DFT results

Ca2AuN (R-3m) | hybrid DFT (HSE06) | calculated lowest direct bandgap: 1.396 eV
Ba3Ti2S7 (I4/mmm), at 1 GPa | hybrid DFT (HSE06) (remark: doubtful) | calculated bandgap energy: 0.60 eV
ordered Ga0.25Al0.75P0.25Sb0.75 (No. 160) | DFT (PBEsol) | Debye temperature derived from elastic moduli: 295.3 K
ordered W0.25Mo0.75S0.25Se1.75 (No. 156) | r2SCAN+D3(BJ) | minimum optical phonon frequency ω_min at the Γ point (imaginary modes negative): 17.49 cm-1
LaTi2PdIr (No. 107) | DFT (PBEsol) | mean density of states in a window of roughly ±0.2 eV centred on E_F: 0.776 states/eV per atom | G_H: 35.83 GPa | E_VRH: 98.17 GPa | elastic constant C11: 196.8 GPa | elastic constant C12: 90.51 GPa | elastic constant C13: 99.59 GPa
Cd5S2Te3 (Imm2) | DFT (PBEsol) | cell volume per atom: 30.0 Å³/atom
TiTaNb4N6 (No. 187) | PET-MAD-S 1.6 (machine-learned potential) | ΔE_f: -1.43 eV/atom
Sr2PdPt (No. 160) | hybrid DFT (HSE06) | calculated bandgap energy: 0.00 eV
La6InPb3 (No. 25) | PET-MAD-S 1.6 (machine-learned potential) (remark: without LO-TO splitting) | highest-frequency Γ mode without LO–TO splitting: 132 cm-1
Pd3Cu2In (No. 187) | hybrid DFT (HSE06) | calculated bandgap energy: 0.00 eV
ordered In0.6Al0.4P0.6Sb0.4 (No. 160), strained +2.25% in shear between [11-20] and [0001] | DFT (PBEsol) (remark: without LO-TO splitting) | highest-frequency Γ mode without LO–TO splitting: 421 cm-1
HfSiGe2O8 (No. 12) | PET-OMAD-S (machine-learned potential) | G_H: 130.9 GPa | E_VRH: 331.2 GPa | ν (Hill average): 0.265 | longitudinal sound velocity v_l (polycrystalline): 7.721 km/s | transverse elastic wave velocity in the polycrystal: 4.369 km/s | Debye temperature derived from elastic moduli: 678.8 K
cubic Na3Sb | hybrid DFT (HSE06) | calculated bandgap energy: 1.03 eV [experimental value: Na3Sb (α, P63/mmc): band gap 1.1 eV]
Ba2Lu2O5 (P4/mmm), +1.5% biaxial strain in the (001) plane | MACE-MPA-0 (machine-learned potential) | cell volume per atom: 17.9 Å³/atom
Cu2Ag (No. 63) | MACE-MPA-0 (machine-learned potential) | cell volume per atom: 14.2 Å³/atom
B4P3N (No. 44) | r2SCAN+rVV10 | cell volume per atom: 14.7 Å³/atom
TaNb2N5 (No. 36) | DFT (PBEsol) | longitudinal sound velocity v_l (polycrystalline): 7.154 km/s | transverse elastic wave velocity in the polycrystal: 3.618 km/s | Debye temperature derived from elastic moduli: 518.1 K
Ca2La2Zn (Cmcm) | r2SCAN+SOC | cell volume per atom: 34.0 Å³/atom
TiAl2Si2 (No. 164) | PET-MAD-S 1.6 (machine-learned potential) | cell volume per atom: 16.9 Å³/atom
BN (F-43m), -1% biaxial strain in the (111) plane | HSE06+BSE | index of refraction n at a wavelength of 589 nm accounting for electron-hole attraction: 2.241 [experimental value: unstrained BN (cubic (zincblende), F-43m): refractive index 2.117 (at 589 nm, 300 K)]
ordered Cd0.75Zn0.25Se (No. 160) | AM05 | calculated bandgap energy: 0.60 eV
MgAuP (No. 129) | DFT (LDA) | ΔE_f: -0.28 eV/atom
Rb2AuCl (No. 225) | RPA@r2SCAN | ΔE_f: -1.23 eV/atom
ordered WS0.75Se1.25 (No. 156), (0001) in-plane biaxial strain of -2.4% | r2SCAN+D3(BJ) | cell volume per atom: 18.8 Å³/atom